Relaxed structures from a DFT study of these cases:
- a Ga dangling bond (backed by three N) with added H near the interface of Si3N4 on GaN(1-100)
- a Ga dangling bond (backed by three N) near the interface of Si3N4 on GaN(1-100)

They can include metastable forms and reference structures, such as a clean host or a free molecule. Learned potentials proposed many of the starting structures, and made any amorphous part.

A periodic cell (Ga80H19N150Si50, charge +1), relaxed in r2SCAN:
299
Lattice="12.7344 0 0 0 10.3688 0 -0.7444 -0.0573 24.4299" pbc="T T T"
Ga 4.684 2.419 0.443
Ga 7.788 2.587 0.446
Ga 10.943 2.438 0.52
N 4.557 4.463 0.528
N 1.423 9.603 0.618
Ga 1.465 2.526 0.655
N 1.29 4.571 0.697
N 7.695 4.601 0.699
N 10.844 9.686 0.693
N 10.827 4.454 0.752
Ga 1.274 7.684 0.905
Ga 4.554 7.746 0.927
Ga 10.835 7.722 0.929
N 4.735 9.686 0.857
Ga 7.715 7.71 0.961
N 7.771 9.649 0.98
N 9.341 1.947 1.543
Ga 12.539 10.332 1.512
N 3.095 1.927 1.597
N 12.543 1.917 1.556
N 6.255 1.986 1.575
Ga 2.951 5.132 1.565
Ga 3.03 10.336 1.63
Ga 9.357 0.01 1.734
Ga 6.107 5.123 1.674
Ga 9.278 5.133 1.738
Ga 12.439 5.14 1.688
Ga 6.222 0.052 1.788
N 2.912 7.082 1.751
N 6.103 7.058 1.836
N 12.414 7.097 1.849
N 9.282 7.071 1.879
Ga 12.52 2.539 3.427
Ga 3.026 2.559 3.435
Ga 6.187 2.568 3.443
Ga 9.342 2.554 3.437
N 2.971 4.513 3.437
N 12.526 9.719 3.422
N 6.138 4.506 3.502
N 12.488 4.489 3.512
N 2.977 9.699 3.472
N 9.308 4.493 3.551
Ga 2.937 7.736 3.559
Ga 6.133 7.752 3.61
Ga 9.313 7.751 3.643
Ga 12.476 7.762 3.613
N 6.17 9.712 3.586
N 9.357 9.713 3.554
N 1.402 1.934 4.366
N 4.595 1.933 4.406
N 7.763 1.932 4.41
N 10.939 1.927 4.394
Ga 1.365 5.141 4.38
Ga 4.548 5.158 4.393
Ga 1.376 10.35 4.369
Ga 10.964 10.348 4.419
Ga 4.554 10.352 4.427
Ga 10.91 5.144 4.456
Ga 7.721 5.154 4.454
N 1.353 7.098 4.479
N 4.524 7.108 4.489
N 7.712 7.103 4.528
N 10.903 7.098 4.535
Ga 7.766 10.354 4.465
Ga 1.389 2.555 6.22
Ga 4.581 2.564 6.248
N 1.387 4.519 6.248
N 4.576 4.52 6.245
N 1.371 9.708 6.224
Ga 7.756 2.566 6.261
Ga 10.937 2.555 6.253
N 7.726 4.513 6.291
N 10.916 4.506 6.299
Ga 10.904 7.745 6.339
Ga 1.351 7.756 6.288
Ga 4.556 7.773 6.299
Ga 7.726 7.752 6.334
N 4.551 9.717 6.263
N 7.755 9.705 6.284
N 10.954 9.702 6.264
Ga 3.008 5.225 7.067
Ga 6.154 -0.011 7.158
N -0.19 1.928 7.191
N 2.982 1.924 7.178
N 6.16 1.944 7.209
N 9.349 1.924 7.194
Ga -0.22 5.149 7.188
Ga 9.315 5.144 7.218
Ga 6.147 5.167 7.204
N 2.956 7.136 7.21
N 6.125 7.115 7.24
N 9.307 7.095 7.247
N 12.512 7.098 7.222
Ga -0.196 10.341 7.185
Ga 2.951 10.335 7.161
Ga 9.355 10.339 7.17
H 1.944 4.162 8.471
N 2.814 4.465 8.941
Ga 3.015 2.454 9.044
Ga 9.345 2.547 9.046
N -0.208 4.495 9.042
Ga -0.262 7.738 9.039
Ga 2.938 7.761 9.038
N -0.188 9.687 9.024
N 2.956 9.713 9.008
N 6.151 9.719 8.971
N 9.341 9.68 8.983
Ga -0.199 2.53 9.054
Ga 6.173 2.578 9.061
N 6.119 4.529 9.051
N 9.282 4.496 9.059
Ga 9.28 7.727 9.074
Ga 6.136 7.771 9.062
Ga 4.575 0.01 9.873
Ga 7.757 -0.021 9.874
N 10.883 7.045 9.938
Ga 10.928 10.29 9.913
N 1.419 1.901 9.997
N 7.761 1.944 9.998
N 10.946 1.877 9.971
N 4.576 1.979 10.023
Ga 10.891 5.094 9.952
Ga 7.717 5.153 10.044
N 1.34 7.122 9.959
N 4.515 7.115 9.976
N 7.683 7.1 10.035
Ga 1.385 10.312 10.001
Ga 1.285 5.207 10.073
Ga 4.681 5.214 10.089
N 7.752 9.681 11.638
N 4.608 9.772 11.644
N 10.941 9.584 11.69
Ga 1.451 2.515 11.846
Ga 10.966 2.455 11.833
N 10.891 4.398 11.753
N 1.391 4.466 11.819
Ga 10.821 7.644 11.764
Ga 1.281 7.757 11.776
Ga 4.474 7.824 11.797
Ga 7.797 2.591 11.866
Ga 4.558 2.656 11.892
N 7.644 4.546 11.902
N 4.58 4.606 11.884
Ga 7.646 7.759 11.898
N 1.424 9.701 11.862
Ga 6.223 0.044 12.549
N -0.313 6.96 12.634
Ga 9.353 10.143 12.627
N 6.17 1.967 12.656
Ga -0.265 4.961 12.739
N 2.845 7.104 12.706
N 9.376 1.732 12.79
N -0.105 1.849 12.754
Ga 9.322 4.959 12.795
Ga 2.924 5.177 12.793
N 9.262 6.94 12.766
Ga -0.243 10.248 12.762
Ga 3.13 10.334 12.774
N 5.994 7.362 12.929
N 3.028 1.926 12.978
Ga 6.131 5.306 13.067
H 6.165 2.139 13.664
N 3.836 9.168 14.143
H 11.951 9.885 14.145
Si 2.663 7.986 14.239
N 8.953 9.199 14.209
Si -0.305 7.421 14.305
N 9.291 3.881 14.37
N -0.324 4.033 14.36
N 3.166 4.341 14.421
Si 9.271 7.543 14.45
Si 5.446 8.56 14.37
N 6.362 9.974 14.374
Si 9.573 2.19 14.516
Si -0.112 2.374 14.469
N 1.05 8.451 14.612
Si 2.907 2.656 14.659
N 6.019 4.995 14.995
N 10.876 7.515 14.968
N 11.159 1.769 15.127
Si 7.869 10.044 15.192
N 1.396 2.139 15.396
N 0.288 6.278 15.41
Si 4.477 4.415 15.531
N 8.42 6.323 15.491
H 11.159 0.859 15.573
N 8.571 1.232 15.628
N 2.871 7.141 15.688
N 4.273 2.644 15.803
N 5.565 7.569 15.752
Si 9.176 4.682 15.86
Si -0.364 4.821 15.859
Si 6.764 6.315 16.045
H 10.93 7.295 15.957
Si 1.268 7.433 16.097
H 7.322 3.513 16.448
N 10.773 4.851 16.516
N 7.677 9.042 16.548
Si 4.187 7.108 16.695
H 6.697 8.831 16.707
N 2.225 0.101 16.889
N 8.246 3.561 16.88
N 4.26 5.364 16.986
Si 1.615 1.746 17.146
H 1.588 4.86 17.114
N 0.645 4.503 17.235
Si 8.643 1.884 17.304
Si 4.424 2.23 17.471
N 0.787 8.011 17.568
H 9.901 9.76 17.564
Si 1.034 9.712 17.847
N 6.609 6.253 17.893
Si 8.53 9.462 17.949
N 12.04 9.943 17.936
N 4.784 0.588 18.023
N 2.849 2.512 18.137
Si 10.855 5.342 18.127
N 3.839 8.091 18.078
Si 3.427 9.835 18.098
N 5.623 3.282 18.231
N 7.737 0.661 18.307
N 0.231 2 18.268
N 10.097 2.115 18.275
Si 5.371 5.083 18.25
N 10.895 7.037 18.298
Si 12.075 8.208 18.47
Si 11.497 1.043 18.706
Si 0.368 3.701 18.727
H 2.326 6.193 18.864
Si 6.207 0.267 19.031
N 9.326 5.13 18.976
N 8.455 8.075 18.963
N 11.574 4.224 19.241
N 2.083 9.842 19.233
Si 6.855 7.503 19.28
Si 9.961 3.519 19.413
Si 9.532 6.84 19.392
Si 3.416 6.994 19.415
N 6.035 8.997 19.412
N 4.76 5.846 19.704
Si 5.801 2.767 19.902
Si 2.762 2.88 19.861
N 1.57 4.164 19.914
H 7.513 4.351 19.889
N -0.15 8.356 20.078
H 5.319 8.924 20.132
N 11.039 0.445 20.359
N 6.017 1.17 20.508
N 4.318 3.262 20.498
Si 1.48 8.924 20.516
N 6.963 3.836 20.582
N 2.823 7.833 20.814
N 9.453 2.827 20.933
N 2.117 1.806 21.003
H 12.07 3.356 20.961
N 9.978 6.886 21.009
N 6.883 7.21 21.004
Si 4.779 4.793 21.111
H 10.695 6.182 21.212
Si 11.868 9.496 21.167
H 7.043 6.254 21.288
H 2.776 1.137 21.378
N -0.634 2.523 21.538
Si 1.746 4.975 21.463
Si 10.621 1.701 21.552
N 0.691 9.778 21.803
Si 8.027 3.23 21.875
N 3.347 5.205 21.875
Si 0.956 2.314 22.148
Si 5.887 1.005 22.295
N 1.154 6.386 22.354
Si 9.782 7.823 22.389
Si 6.933 8.26 22.439
H 11.555 3.889 22.476
Si 2.615 7.448 22.503
N 10.98 9.052 22.538
N 8.511 9.028 22.642
N 1.209 3.912 22.661
N 5.577 4.839 22.687
N 5.736 9.58 22.666
N 7.12 2.097 22.904
N 8.444 4.601 22.854
N 11.445 4.836 22.86
N 2.682 9.177 23.111
N 10.142 1.317 23.195
N 4.428 1.252 23.301
Si 0.323 5.191 23.422
Si 4.069 5.285 23.428
Si 9.831 10.017 23.384
Si 1.208 10.073 23.38
Si 6.99 5.328 23.522
Si 4.181 9.917 23.528
N 1.015 1.382 23.562
Si 9.947 5.152 23.577
N 6.891 7.025 23.648
N 9.889 6.815 23.735
N 3.74 6.917 23.68
H 0.011 6.804 24.087
H 6.972 9.85 24.424

A periodic cell (Ga80H19N150Si50, net moment 1 μB), relaxed in r2SCAN:
299
Lattice="12.7344 0 0 0 10.3688 0 -0.7444 -0.0573 24.4299" pbc="T T T"
Ga 4.683 2.42 0.45
Ga 10.941 2.439 0.526
Ga 7.785 2.588 0.45
N 4.556 4.465 0.53
N 1.422 9.604 0.618
Ga 1.464 2.526 0.662
N 1.29 4.572 0.7
N 7.69 4.603 0.702
N 10.842 9.687 0.693
N 10.825 4.456 0.753
Ga 1.274 7.684 0.913
Ga 4.552 7.747 0.932
Ga 10.833 7.723 0.933
N 4.735 9.687 0.858
Ga 7.712 7.712 0.965
N 7.768 9.65 0.981
N 9.338 1.947 1.54
Ga 12.538 10.332 1.52
N 3.094 1.927 1.6
N 12.541 1.918 1.557
N 6.253 1.987 1.577
Ga 2.951 5.131 1.576
Ga 3.03 10.337 1.639
Ga 9.355 0.01 1.737
Ga 6.102 5.123 1.688
Ga 9.275 5.133 1.743
Ga 12.439 5.14 1.696
Ga 6.22 0.052 1.796
N 2.911 7.082 1.753
N 6.102 7.059 1.839
N 9.28 7.072 1.879
N 12.412 7.098 1.85
Ga 12.52 2.538 3.436
Ga 3.023 2.556 3.446
Ga 9.337 2.553 3.441
N 2.97 4.51 3.439
N 12.525 9.717 3.422
Ga 6.183 2.568 3.452
N 6.127 4.506 3.512
N 12.488 4.489 3.513
N 2.976 9.697 3.473
N 9.303 4.492 3.55
Ga 2.937 7.734 3.568
Ga 6.128 7.748 3.621
Ga 9.309 7.749 3.648
Ga 12.475 7.76 3.62
N 6.167 9.709 3.588
N 9.354 9.71 3.553
N 1.399 1.93 4.369
N 4.595 1.927 4.405
N 7.761 1.929 4.41
N 10.932 1.923 4.388
Ga 1.37 5.143 4.39
Ga 4.533 5.151 4.43
Ga 1.375 10.345 4.381
Ga 4.552 10.346 4.441
Ga 10.961 10.344 4.423
Ga 10.908 5.139 4.462
Ga 7.715 5.151 4.463
N 1.351 7.099 4.478
N 4.522 7.103 4.494
N 7.711 7.101 4.529
N 10.9 7.093 4.533
Ga 7.763 10.351 4.472
Ga 1.387 2.551 6.24
N 1.38 4.523 6.237
N 1.374 9.694 6.226
Ga 10.927 2.548 6.253
Ga 4.582 2.565 6.255
Ga 7.75 2.564 6.268
N 4.553 4.517 6.272
N 7.722 4.511 6.292
N 10.909 4.499 6.296
Ga 1.362 7.736 6.301
Ga 4.543 7.748 6.317
Ga 7.72 7.746 6.343
Ga 10.902 7.735 6.344
N 4.549 9.7 6.266
N 7.752 9.7 6.285
N 10.946 9.689 6.26
Ga 6.149 -0.016 7.165
N -0.218 1.894 7.172
N 2.996 1.908 7.168
N 6.161 1.938 7.209
N 9.342 1.92 7.194
Ga -0.22 5.138 7.193
Ga 9.31 5.138 7.227
Ga 2.969 5.158 7.203
Ga 6.138 5.157 7.224
N 2.951 7.108 7.221
N 6.126 7.11 7.246
N 9.305 7.091 7.248
N 12.508 7.09 7.219
Ga -0.198 10.317 7.186
Ga 2.953 10.331 7.174
Ga 9.353 10.335 7.173
H 1.393 3.382 8.125
Ga -0.182 2.529 9.044
Ga 9.346 2.55 9.049
Ga 2.971 2.578 9.026
N -0.228 4.503 9.043
Ga -0.245 7.72 9.045
Ga 2.954 7.751 9.047
N -0.183 9.674 9.025
N 2.959 9.704 9.01
N 6.151 9.725 8.976
N 9.344 9.68 8.984
Ga 6.162 2.591 9.065
N 6.148 4.533 9.062
N 9.289 4.497 9.065
N 3.003 4.55 9.064
Ga 9.283 7.727 9.078
Ga 6.133 7.771 9.075
Ga 4.564 0.033 9.869
Ga 7.756 -0.017 9.873
N 10.886 7.05 9.941
N 1.351 7.093 9.947
Ga 10.936 10.288 9.909
N 1.42 1.883 10.018
N 7.761 1.944 9.997
N 10.951 1.875 9.966
N 4.55 1.993 10.004
Ga 1.378 5.137 9.969
Ga 10.896 5.099 9.958
Ga 4.591 5.182 10.025
Ga 7.709 5.154 10.044
N 4.537 7.131 9.984
N 7.693 7.106 10.038
Ga 1.396 10.308 9.998
N 7.757 9.684 11.64
N 4.613 9.782 11.642
N 10.947 9.586 11.691
Ga 1.459 2.518 11.846
Ga 10.976 2.455 11.825
N 10.898 4.397 11.757
N 1.406 4.465 11.787
Ga 10.831 7.646 11.763
Ga 1.295 7.731 11.753
Ga 4.488 7.824 11.784
Ga 7.8 2.597 11.86
Ga 4.564 2.672 11.869
N 7.659 4.55 11.906
N 4.612 4.619 11.888
Ga 7.65 7.761 11.896
N 1.43 9.684 11.861
Ga 6.225 0.051 12.544
N 6.173 1.972 12.647
N -0.304 6.959 12.632
Ga 9.359 10.146 12.622
Ga -0.237 4.959 12.71
N 2.855 7.101 12.705
N 9.383 1.736 12.79
N -0.098 1.847 12.756
Ga 9.332 4.961 12.791
Ga 2.943 5.168 12.766
N 9.27 6.944 12.769
Ga -0.23 10.243 12.756
Ga 3.137 10.335 12.767
N 6.001 7.372 12.937
N 3.037 1.928 12.982
Ga 6.123 5.302 13.047
H 6.163 2.15 13.654
N 3.841 9.171 14.146
H 11.958 9.889 14.141
Si 2.67 7.985 14.229
N 8.965 9.206 14.212
Si -0.297 7.42 14.299
N 9.297 3.885 14.373
N -0.313 4.041 14.351
N 3.165 4.349 14.418
Si 9.279 7.548 14.446
Si 5.454 8.561 14.36
N 6.368 9.978 14.372
Si 9.58 2.194 14.511
Si -0.107 2.38 14.463
N 1.056 8.453 14.613
Si 2.913 2.662 14.65
N 6.022 5.001 14.994
N 10.883 7.516 14.966
N 11.165 1.779 15.132
Si 7.874 10.048 15.187
N 1.401 2.146 15.396
N 0.291 6.284 15.416
Si 4.477 4.424 15.524
N 8.427 6.329 15.496
H 11.167 0.86 15.559
N 8.577 1.237 15.628
N 2.877 7.149 15.689
N 4.275 2.653 15.804
Si -0.359 4.824 15.85
N 5.574 7.578 15.755
Si 9.18 4.688 15.857
Si 6.765 6.314 16.036
H 10.939 7.298 15.954
Si 1.274 7.442 16.092
H 7.327 3.521 16.449
N 10.778 4.853 16.515
N 7.685 9.052 16.548
Si 4.193 7.116 16.691
H 6.707 8.816 16.694
N 2.229 0.108 16.892
N 8.249 3.568 16.883
N 4.263 5.372 16.986
Si 1.618 1.755 17.14
H 1.589 4.866 17.112
N 0.647 4.506 17.234
Si 8.647 1.891 17.298
Si 4.426 2.239 17.469
N 0.794 8.018 17.567
H 9.905 9.771 17.572
Si 1.039 9.719 17.847
N 6.612 6.259 17.898
Si 8.532 9.47 17.948
N 12.044 9.949 17.937
N 4.786 0.596 18.025
N 2.85 2.518 18.14
Si 10.862 5.345 18.124
N 3.844 8.098 18.08
Si 3.431 9.841 18.098
N 5.624 3.289 18.234
Si 5.372 5.09 18.249
N 7.74 0.67 18.309
N 0.235 2.004 18.269
N 10.1 2.12 18.276
N 10.902 7.04 18.3
Si 12.081 8.213 18.467
Si 11.5 1.049 18.704
Si 0.371 3.705 18.725
H 2.324 6.202 18.861
Si 6.21 0.274 19.029
N 9.332 5.136 18.976
N 8.461 8.081 18.964
N 11.577 4.227 19.242
N 2.087 9.848 19.235
Si 6.86 7.508 19.276
Si 9.963 3.523 19.411
Si 9.537 6.844 19.39
Si 3.417 7 19.412
N 6.042 9.004 19.412
N 4.755 5.848 19.706
Si 5.8 2.772 19.903
Si 2.762 2.885 19.861
N 1.571 4.17 19.915
H 7.513 4.355 19.89
N -0.148 8.361 20.077
H 5.329 8.93 20.134
N 11.04 0.45 20.358
N 6.016 1.175 20.508
N 4.317 3.265 20.502
Si 1.482 8.929 20.517
N 6.964 3.84 20.583
N 2.822 7.835 20.814
N 9.454 2.832 20.933
N 2.115 1.812 21.005
H 12.069 3.358 20.962
N 9.979 6.888 21.009
N 6.884 7.215 21.002
Si 4.775 4.798 21.113
H 10.693 6.183 21.214
Si 11.87 9.501 21.166
H 7.035 6.258 21.286
H 2.774 1.142 21.379
N -0.635 2.528 21.543
Si 1.744 4.98 21.465
Si 10.62 1.705 21.552
N 0.691 9.782 21.805
Si 8.026 3.234 21.877
N 3.345 5.208 21.879
Si 0.955 2.318 22.152
Si 5.886 1.009 22.295
N 1.153 6.391 22.356
Si 9.782 7.825 22.389
Si 6.933 8.262 22.44
H 11.556 3.892 22.48
Si 2.616 7.451 22.505
N 10.98 9.055 22.536
N 8.511 9.03 22.64
N 1.207 3.917 22.662
N 5.576 4.843 22.687
N 5.736 9.583 22.666
N 7.118 2.102 22.904
N 8.443 4.605 22.856
N 11.444 4.84 22.862
N 2.682 9.181 23.11
N 10.14 1.319 23.194
N 4.427 1.254 23.302
Si 0.322 5.196 23.428
Si 4.068 5.288 23.432
Si 9.831 10.019 23.386
Si 1.208 10.076 23.383
Si 6.987 5.331 23.526
Si 4.181 9.92 23.531
N 1.014 1.385 23.564
Si 9.947 5.155 23.581
N 6.889 7.028 23.649
N 9.89 6.818 23.735
N 3.74 6.921 23.681
H 0.01 6.8 24.094
H 6.967 9.853 24.426

A periodic cell (Ga80H19N150Si50, net moment 1 μB), relaxed in r2SCAN:
299
Lattice="12.7344 0 0 0 10.3688 0 -0.7444 -0.0573 24.4299" pbc="T T T"
Ga 4.683 2.42 0.45
Ga 10.941 2.44 0.526
Ga 7.785 2.589 0.452
N 4.556 4.465 0.53
N 1.422 9.604 0.617
Ga 1.464 2.526 0.662
N 1.289 4.572 0.699
N 7.69 4.604 0.703
N 10.841 9.688 0.692
N 10.825 4.456 0.753
Ga 1.274 7.684 0.912
Ga 4.552 7.747 0.932
Ga 10.833 7.724 0.933
N 4.735 9.688 0.858
Ga 7.712 7.713 0.963
N 7.768 9.651 0.981
N 9.339 1.948 1.543
Ga 12.538 10.332 1.519
N 3.094 1.927 1.599
N 12.541 1.917 1.556
N 6.252 1.989 1.579
Ga 2.951 5.131 1.576
Ga 3.03 10.336 1.638
Ga 9.354 0.011 1.737
Ga 6.101 5.123 1.689
Ga 9.275 5.134 1.744
Ga 12.439 5.14 1.695
Ga 6.22 0.054 1.796
N 2.911 7.083 1.753
N 6.102 7.06 1.837
N 9.279 7.073 1.877
N 12.412 7.099 1.85
Ga 12.52 2.539 3.434
Ga 3.022 2.558 3.444
Ga 9.338 2.556 3.445
N 2.971 4.511 3.438
N 12.523 9.715 3.421
Ga 6.181 2.571 3.455
N 6.126 4.508 3.514
N 12.486 4.489 3.512
N 2.977 9.695 3.473
N 9.304 4.495 3.552
Ga 2.937 7.732 3.569
Ga 6.129 7.75 3.618
Ga 9.308 7.751 3.646
Ga 12.475 7.758 3.621
N 6.167 9.712 3.588
N 9.354 9.713 3.553
N 1.399 1.924 4.361
N 4.591 1.931 4.411
N 7.76 1.932 4.412
N 10.935 1.926 4.393
Ga 1.37 5.135 4.394
Ga 4.532 5.153 4.433
Ga 1.375 10.344 4.376
Ga 10.961 10.348 4.422
Ga 4.552 10.35 4.44
Ga 10.909 5.141 4.464
Ga 7.714 5.154 4.464
N 1.351 7.094 4.481
N 4.524 7.106 4.491
N 7.71 7.104 4.529
N 10.897 7.096 4.531
Ga 7.762 10.353 4.472
Ga 1.386 2.543 6.229
N 1.38 4.486 6.226
N 1.374 9.703 6.225
Ga 4.571 2.57 6.262
Ga 7.749 2.567 6.27
Ga 10.935 2.553 6.259
N 4.548 4.522 6.274
N 7.722 4.513 6.293
N 10.913 4.503 6.299
Ga 1.362 7.748 6.298
Ga 7.72 7.749 6.343
Ga 10.89 7.745 6.338
Ga 4.554 7.759 6.31
N 4.548 9.712 6.267
N 7.752 9.703 6.286
N 10.947 9.701 6.261
Ga 6.15 -0.012 7.166
N -0.199 1.911 7.186
N 2.974 1.928 7.184
N 6.157 1.942 7.21
N 9.345 1.923 7.195
Ga -0.206 5.128 7.2
Ga 2.955 5.148 7.21
Ga 9.312 5.14 7.227
Ga 6.135 5.158 7.224
N 2.966 7.126 7.213
N 6.128 7.112 7.245
N 9.302 7.092 7.247
N 12.492 7.108 7.21
Ga -0.197 10.328 7.187
Ga 2.951 10.343 7.176
Ga 9.352 10.339 7.175
H 1.37 5.952 8.11
Ga 2.986 2.568 9.035
N -0.233 4.46 9.046
Ga -0.248 7.73 9.046
Ga 2.956 7.761 9.048
N -0.184 9.682 9.026
N 2.96 9.713 9.011
N 6.152 9.722 8.975
N 9.343 9.677 8.984
Ga -0.196 2.518 9.051
Ga 6.164 2.591 9.068
Ga 9.344 2.55 9.051
N 3.007 4.508 9.067
N 6.148 4.533 9.062
N 9.289 4.497 9.065
Ga 9.283 7.723 9.078
Ga 6.132 7.767 9.075
Ga 4.569 0.029 9.873
Ga 7.756 -0.02 9.874
N 10.889 7.043 9.939
Ga 10.932 10.285 9.912
N 1.418 1.902 9.992
N 7.761 1.942 9.999
N 10.942 1.867 9.972
N 4.559 1.985 10.011
Ga 1.377 5.125 9.954
Ga 10.902 5.089 9.954
Ga 4.584 5.171 10.021
Ga 7.709 5.154 10.045
N 1.35 7.107 9.964
N 4.534 7.124 9.982
N 7.693 7.104 10.039
Ga 1.396 10.318 9.996
N 7.758 9.683 11.641
N 4.614 9.776 11.644
N 10.947 9.582 11.693
Ga 1.458 2.523 11.834
Ga 10.973 2.455 11.827
N 10.898 4.397 11.757
N 1.406 4.468 11.783
Ga 10.831 7.641 11.762
Ga 1.294 7.74 11.767
Ga 4.488 7.819 11.783
Ga 7.799 2.595 11.861
Ga 4.566 2.672 11.873
N 7.659 4.548 11.907
N 4.611 4.619 11.888
Ga 7.65 7.759 11.897
N 1.431 9.696 11.861
Ga 6.225 0.049 12.545
N -0.305 6.959 12.636
Ga 9.359 10.144 12.623
N 6.174 1.97 12.651
Ga -0.236 4.96 12.708
N 2.856 7.103 12.709
N 9.382 1.733 12.792
N -0.097 1.851 12.75
Ga 9.331 4.96 12.791
Ga 2.942 5.168 12.764
N 9.27 6.942 12.77
Ga -0.231 10.247 12.755
Ga 3.138 10.336 12.768
N 6.001 7.37 12.937
N 3.034 1.93 12.977
Ga 6.122 5.3 13.046
H 6.165 2.147 13.658
N 3.841 9.174 14.149
H 11.964 9.894 14.143
Si 2.671 7.986 14.232
N 8.964 9.204 14.213
N -0.312 4.042 14.349
Si -0.299 7.419 14.302
N 9.297 3.884 14.373
N 3.164 4.35 14.417
Si 9.279 7.547 14.447
Si 5.453 8.56 14.361
N 6.369 9.977 14.373
Si 9.58 2.193 14.512
Si -0.105 2.381 14.459
Si 2.912 2.663 14.648
N 1.056 8.451 14.614
N 6.021 4.999 14.994
N 10.882 7.518 14.969
N 11.167 1.779 15.129
Si 7.874 10.047 15.188
N 1.401 2.145 15.394
N 0.29 6.284 15.419
Si 4.476 4.424 15.524
N 8.426 6.328 15.496
H 11.171 0.861 15.558
N 8.579 1.236 15.629
N 2.877 7.148 15.69
N 4.274 2.652 15.802
Si -0.359 4.823 15.85
N 5.574 7.577 15.755
Si 9.18 4.686 15.857
Si 6.765 6.312 16.036
H 10.938 7.299 15.957
Si 1.275 7.441 16.094
H 7.326 3.52 16.45
N 10.778 4.852 16.514
N 7.686 9.051 16.549
Si 4.194 7.115 16.692
H 6.709 8.813 16.694
N 2.229 0.107 16.892
N 8.249 3.567 16.884
N 4.262 5.371 16.986
Si 1.618 1.754 17.138
H 1.59 4.865 17.111
N 0.648 4.504 17.233
Si 8.647 1.89 17.299
Si 4.426 2.238 17.467
N 0.794 8.018 17.569
H 9.906 9.769 17.573
Si 1.039 9.719 17.848
N 6.612 6.258 17.897
Si 8.533 9.469 17.95
N 12.045 9.949 17.937
N 4.786 0.596 18.024
N 2.85 2.517 18.139
Si 10.862 5.345 18.123
N 3.843 8.097 18.08
Si 3.431 9.841 18.098
N 5.624 3.287 18.233
Si 5.372 5.089 18.249
N 7.741 0.67 18.31
N 0.235 2.004 18.268
N 10.101 2.12 18.276
N 10.902 7.039 18.299
Si 12.081 8.213 18.467
Si 11.5 1.049 18.704
Si 0.371 3.705 18.724
H 2.324 6.201 18.862
Si 6.21 0.273 19.028
N 9.332 5.135 18.975
N 8.461 8.08 18.965
N 11.578 4.227 19.242
N 2.087 9.848 19.235
Si 6.86 7.508 19.276
Si 9.963 3.523 19.411
Si 9.537 6.843 19.39
Si 3.417 6.999 19.413
N 6.042 9.004 19.411
N 4.755 5.847 19.706
Si 5.8 2.771 19.903
Si 2.762 2.884 19.86
N 1.571 4.169 19.915
H 7.512 4.355 19.891
N -0.148 8.361 20.077
H 5.327 8.929 20.131
N 11.04 0.45 20.358
N 6.016 1.174 20.508
N 4.317 3.264 20.502
Si 1.482 8.929 20.517
N 6.963 3.839 20.583
N 2.823 7.835 20.814
N 9.454 2.832 20.933
N 2.115 1.812 21.005
H 12.07 3.358 20.96
N 9.98 6.888 21.009
N 6.882 7.214 21.002
Si 4.775 4.797 21.113
H 10.694 6.183 21.214
Si 11.869 9.5 21.166
H 7.03 6.258 21.286
H 2.774 1.142 21.379
N -0.635 2.527 21.541
Si 1.744 4.979 21.464
Si 10.62 1.704 21.552
N 0.691 9.781 21.805
Si 8.026 3.233 21.877
N 3.345 5.207 21.879
Si 0.954 2.318 22.151
Si 5.886 1.009 22.295
N 1.153 6.391 22.355
Si 9.782 7.825 22.389
Si 6.933 8.262 22.439
H 11.555 3.892 22.479
Si 2.616 7.451 22.505
N 10.979 9.055 22.536
N 8.51 9.03 22.64
N 1.206 3.917 22.662
N 5.576 4.843 22.687
N 5.736 9.583 22.666
N 7.119 2.101 22.905
N 8.443 4.604 22.856
N 11.444 4.84 22.861
N 2.682 9.181 23.11
N 10.14 1.319 23.193
N 4.428 1.255 23.302
Si 0.323 5.196 23.428
Si 4.068 5.288 23.432
Si 9.831 10.019 23.385
Si 1.208 10.076 23.383
Si 6.987 5.331 23.526
Si 4.181 9.92 23.531
N 1.014 1.385 23.563
Si 9.946 5.155 23.581
N 6.89 7.028 23.648
N 9.89 6.818 23.735
N 3.74 6.921 23.681
H 0.011 6.801 24.093
H 6.967 9.854 24.425
